First-principles data

At the DFT-r2SCAN level, Au3Ag4Mg2 in C2/m, monoclinic (remark: metallic, and in good metals electrons carry most of the heat) shows a Pugh ratio (K/G) of 3.20, a P-wave velocity V_P of 3.63 km/s, a transverse sound velocity of 1.71 km/s, an average sound velocity of 1.92 km/s, a T_Debye of 221 K and an amorphous limit of the lattice thermal conductivity of 0.58 W/(m K).
At the DFT-r2SCAN level, ordered Ta0.75Nb0.25Mo2 in Immm, orthorhombic (remark: metallic, and in good metals electrons carry most of the heat) shows a Pugh ratio (K/G) of 2.21, a P-wave velocity V_P of 5.80 km/s, a transverse sound velocity of 3.08 km/s, an average sound velocity of 3.44 km/s, a T_Debye of 404 K and an amorphous limit of the lattice thermal conductivity of 1.0 W/(m K).
At the DFT-r2SCAN level, Rh6TaSc5 in Cmmm, orthorhombic (remark: metallic, and in good metals electrons carry most of the heat) shows a Pugh ratio (K/G) of 4.84, a P-wave velocity V_P of 4.80 km/s, a transverse sound velocity of 1.93 km/s, an average sound velocity of 2.19 km/s, a T_Debye of 255 K and an amorphous limit of the lattice thermal conductivity of 0.74 W/(m K).
At the r2SCAN+rVV10 level, Cs3SbS4 in Pnma shows a Pugh ratio (K/G) of 2.32, a P-wave velocity V_P of 2.69 km/s, a transverse sound velocity of 1.41 km/s, an average sound velocity of 1.57 km/s, a T_Debye of 142 K and an amorphous limit of the lattice thermal conductivity of 0.28 W/(m K).
According to DFT-r2SCAN, Ba2CuIn3 in Cm (remark: metallic, and in good metals electrons carry most of the heat) has a Pugh ratio (K/G) of 2.17, a P-wave velocity V_P of 2.92 km/s, a transverse sound velocity of 1.56 km/s, an average sound velocity of 1.74 km/s, a T_Debye of 166 K and an amorphous limit of the lattice thermal conductivity of 0.35 W/(m K).
According to r2SCAN+rVV10, Sc3SbTe2 in Immm (remark: metallic, and in good metals electrons carry most of the heat) has a Pugh ratio (K/G) of 1.84, a P-wave velocity V_P of 4.61 km/s, a transverse sound velocity of 2.59 km/s, an average sound velocity of 2.88 km/s, a T_Debye of 292 K and an amorphous limit of the lattice thermal conductivity of 0.63 W/(m K).
At the DFT-r2SCAN level, Zn2Y4S in C2/m, monoclinic (remark: metallic, and in good metals electrons carry most of the heat) shows a Pugh ratio (K/G) of 1.81, a P-wave velocity V_P of 4.75 km/s, a transverse sound velocity of 2.68 km/s, an average sound velocity of 2.98 km/s, a T_Debye of 304 K and an amorphous limit of the lattice thermal conductivity of 0.66 W/(m K).
According to DFT-r2SCAN, La2Ag in P4/mmm (remark: metallic, and in good metals electrons carry most of the heat) has a Pugh ratio (K/G) of 2.10, a P-wave velocity V_P of 2.90 km/s, a transverse sound velocity of 1.56 km/s, an average sound velocity of 1.75 km/s, a T_Debye of 166 K and an amorphous limit of the lattice thermal conductivity of 0.34 W/(m K).
According to DFT-r2SCAN, Ga5ZnMg2 in Pbam, orthorhombic (remark: metallic, and in good metals electrons carry most of the heat) has a Pugh ratio (K/G) of 3.22, a P-wave velocity V_P of 3.93 km/s, a transverse sound velocity of 1.84 km/s, an average sound velocity of 2.07 km/s, a T_Debye of 239 K and an amorphous limit of the lattice thermal conductivity of 0.63 W/(m K).
At the DFT-r2SCAN level, EuBO3 in P-1, triclinic shows a Pugh ratio (K/G) of 2.00, a P-wave velocity V_P of 5.25 km/s, a transverse sound velocity of 2.87 km/s, an average sound velocity of 3.20 km/s, a T_Debye of 419 K and an amorphous limit of the lattice thermal conductivity of 1.2 W/(m K).
At the DFT-r2SCAN level, ZnZrHf2N in Cmcm, orthorhombic (remark: metallic, and in good metals electrons carry most of the heat) shows a Pugh ratio (K/G) of 1.58, a P-wave velocity V_P of 5.20 km/s, a transverse sound velocity of 3.04 km/s, an average sound velocity of 3.38 km/s, a T_Debye of 394 K and an amorphous limit of the lattice thermal conductivity of 0.97 W/(m K).
At the DFT-r2SCAN level, Pd3RhZr4 in Pm, monoclinic (remark: metallic, and in good metals electrons carry most of the heat) shows a Pugh ratio (K/G) of 4.28, a P-wave velocity V_P of 4.71 km/s, a transverse sound velocity of 1.99 km/s, an average sound velocity of 2.25 km/s, a T_Debye of 252 K and an amorphous limit of the lattice thermal conductivity of 0.68 W/(m K).
According to DFT-r2SCAN, IrSrTeO6 in P312, trigonal has a Pugh ratio (K/G) of 2.29, a P-wave velocity V_P of 5.06 km/s, a transverse sound velocity of 2.66 km/s, an average sound velocity of 2.97 km/s, a T_Debye of 365 K and an amorphous limit of the lattice thermal conductivity of 0.98 W/(m K).
According to DFT-r2SCAN, Ni7Mg3B2 in R-3m, rhombohedral (remark: metallic, and in good metals electrons carry most of the heat) has a Pugh ratio (K/G) of 2.08, a P-wave velocity V_P of 6.31 km/s, a transverse sound velocity of 3.42 km/s, an average sound velocity of 3.81 km/s, a T_Debye of 501 K and an amorphous limit of the lattice thermal conductivity of 1.4 W/(m K).
According to DFT-r2SCAN, Ga11O15N in P1, triclinic has a Pugh ratio (K/G) of 2.20, a P-wave velocity V_P of 7.23 km/s, a transverse sound velocity of 3.85 km/s, an average sound velocity of 4.30 km/s, a T_Debye of 587 K and an amorphous limit of the lattice thermal conductivity of 1.7 W/(m K).
According to DFT-r2SCAN, GaNi5Si in P4/mmm, tetragonal (remark: metallic, and in good metals electrons carry most of the heat) has a Pugh ratio (K/G) of 2.72, a P-wave velocity V_P of 6.03 km/s, a transverse sound velocity of 2.99 km/s, an average sound velocity of 3.36 km/s, a T_Debye of 443 K and an amorphous limit of the lattice thermal conductivity of 1.3 W/(m K).